Calculated properties

GaAlN2 in Cm, (010) surface, 6.3 Å film by PET-OMat-S+D3(BJ) (machine-learned potential) -> surface energy per unit area 2.37 J m⁻²
alpha-quartz GeO2 in P3221, (0001) surface, 9.6 Å film by PBEsol (remark: doubtful: it includes the strain energy of another functional's geometry) -> surface energy per unit area 0.50 J m⁻²
tetragonal V2CN(110) in P4/mmm, 8.3 Å slab by PBEsol (remark: doubtful: it includes the strain energy of another functional's geometry) -> surface energy per unit area 1.50 J m⁻²
chalcopyrite-type ZnSnP2(110), 6.0 Å slab by PBEsol -> surface energy per unit area 0.84 J m⁻²
orthorhombic Fe3Co(010) in Immm, 7.9 Å slab by PBEsol -> surface energy per unit area 2.75 J m⁻²
L12 Fe3Pd in Pm-3m, (111) surface, 4.2 Å film by r2SCAN+rVV10 (remark: doubtful: it includes the strain energy of another functional's geometry) -> surface energy per unit area 2.30 J m⁻²
CuAl2-type AgIn2(101), 4.3 Å slab by PET-MAD-S 1.6 (machine-learned potential) -> surface energy per unit area 0.61 J m⁻²
hexagonal Nb3Te4(0001) in P63/m, 3.6 Å slab by r2SCAN+rVV10 (remark: doubtful: it includes the strain energy of another functional's geometry) -> surface energy per unit area 0.58 J m⁻²